{"formula": "Ba4SbTe2", "sg": "I41/amd", "xc": "r²SCAN+rVV10", "mean Bader charge (Ba) [e]": 1.26, "mean Bader charge (Sb) [e]": -2.08, "mean Bader charge (Te) [e]": -1.49}